Calculated properties

At the DFT-PBE level, a neutral Sc-on-Y antisite (site 1 of 2) in Lu1 O6 Sc1 Y2 [R3] (30-atom cell, from the pure elements) (remark: doubtful: it includes the strain energy of another functional's geometry) shows an E_form of 0.16 eV.
At the DFT-PBE level, the neutral C vacancy in ordered Sn0.25Si0.75C [P-43m] (32-atom cell, from the pure elements) shows an E_form of 2.62 eV.
At the DFT-PBEsol level, a neutral Be vacancy in beryllium [P6_3/mmc] (72-atom cell, from the pure elements) (remark: doubtful) shows an E_form of 0.97 eV. Experiment gives Be (hcp, P63/mmc) a vacancy formation energy of 0.86 eV.
According to MACE-MPA-0 (machine-learned potential), a neutral interstitial Cu atom in Ge1 Mg2 O6 Ti1 [R3] (40-atom cell, from the pure elements) has an E_form of 3.10 eV.
At the DFT-PBE level, the neutral C vacancy (site 8 of 8) in C2 Si1 Ti1 [P3m1] (48-atom cell, from the pure elements) shows an E_form of 1.19 eV.
According to PET-MAD-S 1.6 (machine-learned potential), a neutral S-on-W antisite in Nb1 S4 W1 [Pmma] (24-atom cell, from the pure elements) (remark: doubtful: it includes the strain energy of another functional's geometry) has an E_form of 5.14 eV.
At the MACE-MPA-0 (machine-learned potential) level, the neutral N vacancy (next to 2 Ge, 1 Si and 1 Sn) in Ge3 N8 Si1 Sn2 [R-3m] (28-atom cell, from the pure elements) shows an E_form of 0.87 eV.
At the r2SCAN+D3(BJ) level, a neutral Se-on-S antisite (site 4 of 5) in Mo3 S5 Se3 W1 [Cm] (24-atom cell, from the pure elements) (remark: doubtful: it includes the strain energy of another functional's geometry) shows an E_form of 0.58 eV.
At the DFT-PBE level, the neutral O vacancy (site 4 of 4) in Hf1 O8 Si2 Sn1 [Cmm2] (24-atom cell, from the pure elements) shows an E_form of 5.48 eV.
At the DFT-PBEsol level, the neutral Cl vacancy in cesium nickel trichloride [P6_3/mmc] (30-atom cell, from the pure elements) shows an E_form of 1.86 eV.
At the DFT-PBEsol level, a neutral Se-on-Zn antisite in pyrite-type zinc diselenide (24-atom cell, Zn-rich) shows an E_form of 3.53 eV.
At the rev-vdW-DF2 level, the neutral Br vacancy in alpha-beryllium bromide (30-atom cell, Br-rich) shows an E_form of 3.94 eV.
According to DFT (LDA), the neutral N vacancy in C1 N2 Nb1 W2 [P-6m2] (24-atom cell, from the pure elements) has an E_form of 3.90 eV.
According to SevenNet-0 (machine-learned potential), a neutral In-on-As antisite in ordered InAs0.5Sb0.5 [P3m1] (36-atom cell, from the pure elements) has an E_form of 1.01 eV.
According to DFT-PBEsol, a neutral interstitial O atom in ordered Ge0.125Si0.875 [P-4m2] (under -3% of biaxial strain in the (001) plane, 32-atom cell, Si-rich) (remark: doubtful: it includes the strain energy of another functional's geometry) has an E_form of -2.42 eV.
At the DFT-r2SCAN level, a neutral Ga-on-Sb antisite (site 6 of 6) in GaAlSb2 [P3m1] (36-atom cell, from the pure elements) (remark: doubtful: it includes the strain energy of another functional's geometry) shows an E_form of 1.34 eV.
According to DFT-r2SCAN, a neutral O interstitial in Hf1 O8 Si2 Zr1 [Pm] (24-atom cell, from the pure elements) (remark: doubtful: it includes the strain energy of another functional's geometry) has an E_form of 1.38 eV.
According to MACE-MPA-0 (machine-learned potential), a neutral B interstitial in TaW2MoSi8 [P2/m] (24-atom cell, from the pure elements) has an E_form of 1.52 eV.
At the vdW-DF-cx level, the neutral O vacancy in Ge2 N2 O1 [Cmc2_1] (30-atom cell, from the pure elements) (remark: doubtful: it includes the strain energy of another functional's geometry) shows an E_form of 2.95 eV.
According to DFT-PBE, a neutral Sc vacancy in Sc2InN3 [I4/mmm] (30-atom cell, from the pure elements) has an E_form of 8.75 eV.
At the PET-OMat-S (machine-learned potential) level, a neutral S vacancy (site 3 of 4) in TaW3S4Se4 [P3m1] (36-atom cell, from the pure elements) (remark: doubtful: it includes the strain energy of another functional's geometry) shows an E_form of 3.25 eV.
At the DFT-PBEsol level, a neutral B-on-Ga antisite in B1 Ga1 P2 [P3m1] (36-atom cell, from the pure elements) shows an E_form of -0.38 eV.
At the DFT (LDA) level, a neutral P interstitial in In3P2As [P-3m1] (24-atom cell, from the pure elements) (remark: doubtful: it includes the strain energy of another functional's geometry) shows an E_form of 0.97 eV.
At the PET-OMat-S (machine-learned potential) level, the neutral S vacancy in Au1 Na3 S2 [R-3c] (24-atom cell, from the pure elements) shows an E_form of 2.50 eV.
At the DFT-PBE level, the neutral Sb vacancy (site 1 of 5) in ordered Ga0.4Al0.6Sb [R3m] (30-atom cell, from the pure elements) (remark: doubtful) shows an E_form of 2.60 eV.
According to DFT-PBE, the neutral In vacancy in Bi3 Ga2 In1 [P3m1] (24-atom cell, from the pure elements) (remark: doubtful) has an E_form of 1.10 eV.
According to DFT-r2SCAN, a neutral interstitial Cu atom in Ca1 F4 Zn1 [C2/c] (24-atom cell, from the pure elements) has an E_form of 4.42 eV.
According to DFT-r2SCAN, a neutral interstitial H atom in Pd1 Pt1 Se4 [P2/m] (24-atom cell, from the pure elements) (remark: doubtful: it includes the strain energy of another functional's geometry) has an E_form of 0.66 eV.
At the PET-MAD-S 1.6 (machine-learned potential) level, a neutral N interstitial in Ta2As3P [Cm] (36-atom cell, from the pure elements) shows an E_form of 1.70 eV.
According to DFT-PBE, a neutral interstitial O atom in hafnium mononitride [P6_3/mmc] (under -3% of biaxial strain in the (0001) plane, 36-atom cell, Hf-rich) (remark: doubtful) has an E_form of 0.49 eV.
According to DFT-PBEsol, a neutral Si vacancy (site 5 of 6) in CSi3 [P3m1] (under -0.5% of biaxial strain in the (0001) plane, 32-atom cell, Si-rich) (remark: doubtful) has an E_form of 0.00 eV.
According to SevenNet-0 (machine-learned potential), a neutral As-on-P antisite (site 2 of 5) in As1 Nb4 P5 Ta2 [Cm] (36-atom cell, from the pure elements) has an E_form of 0.80 eV.